{"compound": "AgSb", "space_group": "C2/m", "method": "r²SCAN", "shortest Sb–Sb bond length [Å]": 2.91, "shortest Ag–Sb bond length [Å]": 2.92}
{"compound": "CaMg4Ga2", "space_group": "P42/mnm", "method": "r²SCAN", "shortest Mg–Ga bond length [Å]": 2.78, "shortest Ca–Ga bond length [Å]": 3.31}
{"compound": "Cu1 Rh1", "space_group": "P4/nmm", "method": "r²SCAN", "shortest Cu–Cu bond length [Å]": 2.49, "shortest Rh–Cu bond length [Å]": 2.63}
{"compound": "B3 Li3 Nd2 O9", "space_group": "P2_1/c", "method": "r²SCAN", "shortest B–O bond length [Å]": 1.37, "shortest Li–O bond length [Å]": 1.91, "shortest Nd–O bond length [Å]": 2.41}
{"compound": "UPuCl6", "space_group": "R-3", "method": "r²SCAN+U", "shortest Pu–Cl bond length [Å]": 2.74, "shortest U–Cl bond length [Å]": 2.77}
{"compound": "Fe1 Li4 Nb1 O12 Te2", "space_group": "P1", "method": "r²SCAN+U", "shortest Te–O bond length [Å]": 1.88, "shortest Li–O bond length [Å]": 1.91, "shortest Nb–O bond length [Å]": 1.93, "shortest Fe–O bond length [Å]": 1.95}
{"compound": "Fe1 Mn4 O8", "space_group": "C2/m", "method": "r²SCAN+U", "shortest Mn–O bond length [Å]": 1.91, "shortest Fe–O bond length [Å]": 2.00}
{"compound": "B2 V1 Zr1", "space_group": "Amm2", "method": "r²SCAN", "shortest B–B bond length [Å]": 1.79, "shortest V–B bond length [Å]": 2.25, "shortest Zr–B bond length [Å]": 2.48}
{"compound": "Ca5 Pu1 Te6", "space_group": "C2/m", "method": "r²SCAN+rVV10", "shortest Ca–Te bond length [Å]": 3.16, "shortest Pu–Te bond length [Å]": 3.20}
{"compound": "zinc dichloride", "space_group": "Pna2_1", "method": "r²SCAN+rVV10", "shortest Zn–Cl bond length [Å]": 2.27}
{"compound": "Fe6 Ir1 Ni1", "space_group": "P4/mmm", "method": "r²SCAN", "shortest Fe–Fe bond length [Å]": 2.49, "shortest Fe–Ni bond length [Å]": 2.49, "shortest Fe–Ir bond length [Å]": 2.53}
{"compound": "Ir1 Si1 Yb1", "space_group": "Pnma", "method": "r²SCAN", "shortest Ir–Si bond length [Å]": 2.45, "shortest Yb–Si bond length [Å]": 2.92}
{"compound": "LaY3Ga2", "space_group": "Pmc21", "method": "r²SCAN", "shortest Y–Ga bond length [Å]": 2.89, "shortest La–Ga bond length [Å]": 3.24}
{"compound": "K2 Ni2 Pu1 S4", "space_group": "C2/m", "method": "r²SCAN", "shortest Ni–S bond length [Å]": 2.28, "shortest Pu–S bond length [Å]": 2.73, "shortest K–S bond length [Å]": 3.22}
{"compound": "Ag1 Hg2 I5", "space_group": "P1", "method": "r²SCAN+rVV10", "shortest Hg–I bond length [Å]": 2.68, "shortest Ag–I bond length [Å]": 2.77}
{"compound": "B7 Cr1 Sc3", "space_group": "Cmcm", "method": "r²SCAN", "shortest B–B bond length [Å]": 1.75, "shortest Cr–B bond length [Å]": 2.21, "shortest Sc–B bond length [Å]": 2.48}
{"compound": "Al2 Hf3 Zn1", "space_group": "P4/mmm", "method": "r²SCAN", "shortest Hf–Zn bond length [Å]": 2.89, "shortest Hf–Al bond length [Å]": 2.95}
{"compound": "Ac1 Ce2 K3 S6", "space_group": "C2/m", "method": "r²SCAN+rVV10", "shortest Ce–S bond length [Å]": 2.88, "shortest Ac–S bond length [Å]": 2.98, "shortest K–S bond length [Å]": 3.18}
{"compound": "Al1 F6 Mg1", "space_group": "Fm-3m", "method": "r²SCAN", "shortest Al–F bond length [Å]": 1.79, "shortest Mg–F bond length [Å]": 1.96}
{"compound": "Cl12 Na5 V3", "space_group": "P-62m", "method": "r²SCAN+U", "shortest V–Cl bond length [Å]": 2.45, "shortest Na–Cl bond length [Å]": 2.82}
{"compound": "Ag3 Ge1 Sr2", "space_group": "Pmm2", "method": "r²SCAN", "shortest Ag–Ge bond length [Å]": 2.62, "shortest Ag–Ag bond length [Å]": 2.78, "shortest Sr–Ag bond length [Å]": 3.26, "shortest Sr–Ge bond length [Å]": 3.31}
{"compound": "Br5 Cu1 Mn1", "space_group": "C2/c", "method": "r²SCAN+U+rVV10", "shortest Cu–Br bond length [Å]": 2.38, "shortest Mn–Br bond length [Å]": 2.49}
{"compound": "Br6 Pu1 Th1", "space_group": "R-3", "method": "r²SCAN+rVV10", "shortest Th–Br bond length [Å]": 2.85, "shortest Pu–Br bond length [Å]": 2.99}
{"compound": "Cs2NpSe4", "space_group": "I4/mmm", "method": "r²SCAN+rVV10", "shortest Np–Se bond length [Å]": 2.61, "shortest Cs–Se bond length [Å]": 3.65}
{"compound": "Mg1 Na2 O2", "space_group": "P2_1/c", "method": "r²SCAN", "shortest Mg–O bond length [Å]": 1.94, "shortest Na–O bond length [Å]": 2.29}
{"compound": "K3AgNi2F9", "space_group": "C2/m", "method": "r²SCAN+U", "shortest Ni–F bond length [Å]": 1.95, "shortest Ag–F bond length [Å]": 2.11, "shortest K–F bond length [Å]": 2.81}
{"compound": "P1 Pr1 S1", "space_group": "Pnma", "method": "r²SCAN", "shortest P–P bond length [Å]": 2.24, "shortest Pr–S bond length [Å]": 2.86}
{"compound": "Ir2 Ni1 Se4", "space_group": "Fd-3m", "method": "r²SCAN", "shortest Ni–Se bond length [Å]": 2.32, "shortest Ir–Se bond length [Å]": 2.49}
{"compound": "Ag2 Cl9 K3 Sn1", "space_group": "P-3m1", "method": "r²SCAN+rVV10", "shortest Sn–Cl bond length [Å]": 2.47, "shortest Ag–Cl bond length [Å]": 2.58, "shortest K–Cl bond length [Å]": 3.18}
{"compound": "Br7 Tl3 V1", "space_group": "C2", "method": "r²SCAN+U+rVV10", "shortest V–Br bond length [Å]": 2.50, "shortest Tl–Br bond length [Å]": 2.87}
{"compound": "Br6 Cr1 In2 Tl1", "space_group": "P2_1/c", "method": "r²SCAN+U+rVV10", "shortest Cr–Br bond length [Å]": 2.52, "shortest In–Br bond length [Å]": 3.15, "shortest Tl–Br bond length [Å]": 3.23}
{"compound": "Sc2TiGa9", "space_group": "P4/mmm", "method": "r²SCAN", "shortest Ga–Ga bond length [Å]": 2.80, "shortest Ti–Ga bond length [Å]": 2.80, "shortest Sc–Ga bond length [Å]": 2.86}